At the transition-state theory on optB88-vdW//r2SCAN+rVV10 level, the reaction MoCl5 → MoCl4* + Cl* at a full inhibitor layer of (dimethylamino)trimethylsilane (bound by SiMe3(NMe2) + H* → SiC3H9* + C2H7N; 2.7 per nm²), less one molecule per cell, on Mo native oxide, modeled as a-MoO3 with 4.1 OH/nm² (10 Pa gas pressure, 1.46 nm² cell) (remark: not checked against measurements; a structure isn't fully relaxed; a surface atom is drawn up, over an unknown barrier; from a constrained structure, not a true saddle; one patch of a glass that a learned potential made; the product can fall back, so it assumes a further step that takes 1 s; with estimated vibrations) shows a log10(net TOF / s⁻¹) at 250 °C, without competing reactions of -5.0, a log10(net TOF / s⁻¹) at 400 °C, without competing reactions of -6.9 and a log10(net TOF / s⁻¹) at 550 °C, without competing reactions of -8.1.

According to transition-state theory on r2SCAN+rVV10, the reaction Mo(cht)(CO)3 → C10H7MoO3* + H* (by C-H scission, on the surface's metal atoms; Mo(cht)(CO)3 = tricarbonyl(cycloheptatriene)molybdenum) at a full inhibitor layer of acetylacetone (enol) (bound by Hacac → C5H7O2* + ½ H2; 3.4 per nm²), less one molecule per cell, on bare TiN(100) (1.78 nm² cell, gas at 10 Pa) (remark: not checked against measurements; a product has no bond to the surface, and might desorb; an unconfirmed saddle; assumes that the H is carried off; with estimated vibrations) has a log10(net TOF / s⁻¹) at 150 °C, without competing reactions of -21.9, a log10(net TOF / s⁻¹) at 250 °C, without competing reactions of -18.3 and a log10(net TOF / s⁻¹) at 350 °C, without competing reactions of -15.9.

At the transition-state theory on rev-vdW-DF2//r2SCAN+rVV10 level, the reaction Hf(NMe2)4 → C8H23HfN4* + H* (by C-H scission, on the surface's metal atoms; Hf(NMe2)4 = tetrakis(dimethylamido)hafnium) at a full inhibitor layer of aniline (bound by aniline → C6H6N* + ½ H2; 4.0 per nm²), less one molecule per cell, on Ru(0001) with O adatoms occupying 25% of the hcp hollow sites in a (2×2) array (10 Pa gas pressure, 1.76 nm² cell) (remark: not checked against measurements; assumes that the H is carried off; with estimated vibrations) shows a log10(net TOF / s⁻¹) at 150 °C, without competing reactions of -6.1, a log10(net TOF / s⁻¹) at 250 °C, without competing reactions of -6.0 and a log10(net TOF / s⁻¹) at 350 °C, without competing reactions of -6.0.

At the transition-state theory on optB88-vdW//r2SCAN+rVV10 level, the reaction O-H* + RuCpEt(CO)2 → O-RuEt(CO)2* + CpH (RuCpEt(CO)2 = dicarbonyl(cyclopentadienyl)(ethyl)ruthenium) at a full inhibitor layer of acetic acid (bound by AcOH + OH* → C2H3O2* + H2O; 3.4 per nm²), less one molecule per cell, on a-SiO2 (4.1 OH/nm²) (10 Pa gas pressure, 1.45 nm² cell) (remark: not checked against measurements; one patch of a glass that a learned potential made; the slab has a lower form; with estimated vibrations) shows a log10(net TOF / s⁻¹) at 150 °C, without competing reactions of -7.1, a log10(net TOF / s⁻¹) at 250 °C, without competing reactions of -5.9 and a log10(net TOF / s⁻¹) at 350 °C, without competing reactions of -5.1.

At the transition-state theory on rev-vdW-DF2//r2SCAN+rVV10 level, the reaction [C6H12BO2]* + Ru(tmm)(CO)3 → [C6H12BO2]Ru(tmm)(CO)2* + CO (Ru(tmm)(CO)3 = tricarbonyl(trimethylenemethane)ruthenium) at a full inhibitor layer of pinacolborane (bound by HBpin + H* → BC6H12O2* + H2; 1.7 per nm²) on amorphous Si3N4 with 4.3 NH2 and 4.3 NH per nm² (1.16 nm² cell, gas at 10 Pa) (remark: not checked against measurements; its edge-sharing tetrahedra may be unusually reactive; one patch of a glass that a learned potential made; the slab has a lower form; with estimated vibrations) shows a log10(net TOF / s⁻¹) at 150 °C, without competing reactions of -22.3, a log10(net TOF / s⁻¹) at 250 °C, without competing reactions of -18.1 and a log10(net TOF / s⁻¹) at 350 °C, without competing reactions of -15.2.

According to transition-state theory on r2SCAN+rVV10, the reaction MoO2Cl2 → MoOCl2* + O* at a full inhibitor layer of butanethiol (bound by BuSH → C4H9S* + H*; 4.4 per nm²), less one molecule per cell, on bare NiSi(010), in the setting Pnma, whose b is the shortest axis (1.13 nm² cell, gas at 10 Pa) (remark: not checked against measurements; from a constrained structure, not a true saddle; the rate leaves out the wait in a deeper state, so may be far too fast; the reference layer relaxed to a lower form; the slab has a lower form; the top may be a constrained point on the way into the layer; with estimated vibrations) has a log10(net TOF / s⁻¹) at 250 °C, without competing reactions of 2.0, a log10(net TOF / s⁻¹) at 400 °C, without competing reactions of 1.5 and a log10(net TOF / s⁻¹) at 550 °C, without competing reactions of 1.0.

According to transition-state theory on r2SCAN+rVV10, the reaction CoCp(CO)2 → Co(C5H5)(CO)* + CO* (CoCp(CO)2 = dicarbonyl(cyclopentadienyl)cobalt) on bare cobalt(0001) (10 Pa gas pressure, 0.84 nm² cell) (remark: this method missed its lab check on sticking probabilities; with estimated vibrations) has a log10(net TOF / s⁻¹) at 150 °C, without competing reactions of 4.3, a log10(net TOF / s⁻¹) at 250 °C, without competing reactions of 4.2, a log10(net TOF / s⁻¹) at 350 °C, without competing reactions of 4.1 and a log10(net TOF / s⁻¹) at 450 °C, without competing reactions of 3.9.

According to transition-state theory on ωB97M-V//r2SCAN+rVV10, the reaction O-H* + MoO2Cl2 → O-MoO2Cl* + HCl at a full inhibitor layer of octylphosphonic acid (bound by OctPO3H2 → OctPO3H2*; 4.5 per nm²), less one molecule per cell, on a-Al2O3 (7.2 OH/nm²) (10 Pa gas pressure, 1.11 nm² cell) (remark: not checked against measurements; from a constrained structure, not a true saddle; one patch of a glass that a learned potential made; the reference layer relaxed to a lower form; the slab has a lower form; the top may be a constrained point on the way into the layer; with estimated vibrations) has a log10(net TOF / s⁻¹) at 250 °C, without competing reactions of -1.6, a log10(net TOF / s⁻¹) at 400 °C, without competing reactions of -1.3 and a log10(net TOF / s⁻¹) at 550 °C, without competing reactions of -1.1.

According to transition-state theory on r2SCAN+rVV10, the reaction MoOCl3* + H2 → MoHCl3(OH)* on product state of O-H* + MoOCl4 → O-MoOCl3* + HCl on hydroxylated monoclinic ZrO2(-111) (4.5 bridging OH nm⁻²) (10 Pa gas pressure, 1.33 nm² cell) (remark: not checked against measurements; the product can fall back, so it assumes a further step that takes 1 s; with estimated vibrations) has a log10(net TOF / s⁻¹) at 150 °C, without competing reactions of -20.5, a log10(net TOF / s⁻¹) at 250 °C, without competing reactions of -18.7, a log10(net TOF / s⁻¹) at 350 °C, without competing reactions of -17.6 and a log10(net TOF / s⁻¹) at 450 °C, without competing reactions of -16.8.

According to transition-state theory on optB88-vdW//r2SCAN+rVV10, the reaction Hf(NMe2)4 → Hf(NMe2)3* + NMe2* (Hf(NMe2)4 = tetrakis(dimethylamido)hafnium) at a full inhibitor layer of (tert-butyl)(dimethylamino)dimethylsilane (bound by SiMe2(tBu)(NMe2) → SiC8H20N* + ½ H2; 2.0 per nm²) on bare W(110) (1.48 nm² cell, gas at 10 Pa) (remark: not checked against measurements; a higher saddle may lie on the way; the inhibitors move aside, over an unknown barrier; the product can fall back, so it assumes a further step that takes 1 s; with estimated vibrations) has a log10(net TOF / s⁻¹) at 150 °C, without competing reactions of -37.2, a log10(net TOF / s⁻¹) at 250 °C, without competing reactions of -33.7 and a log10(net TOF / s⁻¹) at 350 °C, without competing reactions of -31.4.

According to transition-state theory on rev-vdW-DF2//r2SCAN+rVV10, the reaction O-[C6H11]* + HfCl4 → O-HfCl3* + [C6H11]Cl at a full inhibitor layer of 3-hexyne (bound by hexyne + H* → C6H11*; 2.8 per nm²) on Cu native-oxide surrogate, Cu2O(100) with 5.6 bridging OH per square nanometer (10 Pa gas pressure, 1.43 nm² cell) (remark: not checked against measurements; a higher saddle may lie on the way; an unconfirmed saddle; other bonds change too; the separated products may be too high; with estimated vibrations) has a log10(net TOF / s⁻¹) at 150 °C, without competing reactions of -26.4, a log10(net TOF / s⁻¹) at 250 °C, without competing reactions of -21.6 and a log10(net TOF / s⁻¹) at 350 °C, without competing reactions of -18.3.

At the transition-state theory on optB88-vdW//r2SCAN+rVV10 level, the reaction Hf(NMe2)4 → C8H23HfN4* + H* (by C-H scission; Hf(NMe2)4 = tetrakis(dimethylamido)hafnium) on bare tantalum(110) (10 Pa gas pressure, 1.23 nm² cell) (remark: r2SCAN+rVV10 missed its lab check on sticking probabilities) shows a log10(net TOF / s⁻¹) at 150 °C, without competing reactions of 4.1, a log10(net TOF / s⁻¹) at 250 °C, without competing reactions of 4.1, a log10(net TOF / s⁻¹) at 350 °C, without competing reactions of 4.0 and a log10(net TOF / s⁻¹) at 450 °C, without competing reactions of 4.0.

According to transition-state theory on rev-vdW-DF2//r2SCAN+rVV10, the reaction MoCl5 → MoCl4* + Cl* at a full inhibitor layer of butanethiol (bound by BuSH → C4H9S* + ½ H2; 5.6 per nm²), less one molecule per cell, on bare copper(110) (10 Pa gas pressure, 1.08 nm² cell) (remark: not checked against measurements; from a constrained structure, not a true saddle; the adsorbed precursor is ionized, so this holds only at about one per cell; the inhibitors move aside, over an unknown barrier; the top may be a constrained point on the way into the layer; with estimated vibrations) has a log10(net TOF / s⁻¹) at 250 °C, without competing reactions of 4.1, a log10(net TOF / s⁻¹) at 400 °C, without competing reactions of 2.7 and a log10(net TOF / s⁻¹) at 550 °C, without competing reactions of -0.2.

According to transition-state theory on optB88-vdW//r2SCAN+rVV10, the reaction AlCl3 → AlCl* + Cl* + Cl* at a full inhibitor layer of butanethiol (bound by BuSH → C4H9S* + ½ H2; 5.9 per nm²) on bare Mo(110) (1.54 nm² cell, gas at 10 Pa) (remark: not checked against measurements; from a constrained structure, not a true saddle; the inhibitors move aside, over an unknown barrier; the product can fall back, so it assumes a further step that takes 1 s; the top may be a constrained point on the way into the layer; with estimated vibrations) has a log10(net TOF / s⁻¹) at 150 °C, without competing reactions of -22.9, a log10(net TOF / s⁻¹) at 250 °C, without competing reactions of -18.8 and a log10(net TOF / s⁻¹) at 350 °C, without competing reactions of -17.6.

According to transition-state theory on r2SCAN+rVV10, the reaction C5H13O2Si* + H2O → C5H14O3Si + H* at a full inhibitor layer of trimethoxy(propyl)silane (bound by Si(nPr)(OMe)3 + H* → SiC5H13O2* + CH4O; 2.0 per nm²) on a-WO3 surface (4.1 OH nm⁻²) representing the native oxide of tungsten (10 Pa gas pressure, 1.46 nm² cell) (remark: this method missed its lab check on layers' densities and losses; one patch of a glass that a learned potential made) has a log10(net TOF / s⁻¹) at 150 °C, without competing reactions of -6.9, a log10(net TOF / s⁻¹) at 250 °C, without competing reactions of -5.6, a log10(net TOF / s⁻¹) at 350 °C, without competing reactions of -4.6 and a log10(net TOF / s⁻¹) at 450 °C, without competing reactions of -3.9.

At the transition-state theory on ωB97M-V//r2SCAN+rVV10 level, the reaction Si-H* + Si3H8 → Si-SiH2(SiH3)* + SiH4 on Si(110) slab with one H adsorbed on each Si atom of the top layer (10 Pa gas pressure, 1.25 nm² cell) (remark: r2SCAN+rVV10 missed its lab check on sticking probabilities; with estimated vibrations) shows a log10(net TOF / s⁻¹) at 150 °C, without competing reactions of -28.6, a log10(net TOF / s⁻¹) at 250 °C, without competing reactions of -23.2, a log10(net TOF / s⁻¹) at 350 °C, without competing reactions of -19.6 and a log10(net TOF / s⁻¹) at 450 °C, without competing reactions of -16.9.